Computed values

With rev-vdW-DF2, we obtain for trigonal AsTeI (space group P3m1) a density of 5.74 g/cm³ and an energy above competing phases of -38 meV/atom.
Calculations on trigonal Li₂VCl₆ (space group P-31m) with DFT-r2SCAN yield an energy of formation of -1.63 eV/atom.
Calculations on monoclinic NbNBr₂ (space group P2₁/m) with DFT-HSE06 yield a calculated least direct gap of 2.27 eV.
With r2SCAN+rVV10, we obtain for tetragonal PbGaI₅ (space group P4/n) a volume of 41.9 Å³/atom.
With r2SCAN+rVV10, we obtain for trigonal Ba₂GaSn₃H (space group P3m1) a volume of 28.7 Å³/atom.
Calculations on BaZn2Al2 (space group P4/nmm) with DFT-r2SCAN yield a width of the hyperbolic range of photon energy of 0.00 eV, a chroma C* of 2, a lightness L* of 79, a redness a* of 1, a yellowness b* of 1 and a least plasma energy over polarisations of 4.61 eV.
With DFT-HSE06, we obtain for TlCuZnS2 (space group I-4m2) a calculated least direct gap of 1.97 eV.
With r2SCAN+rVV10, we obtain for BaMnSi (space group P4/nmm) a volume of 25.5 Å³/atom.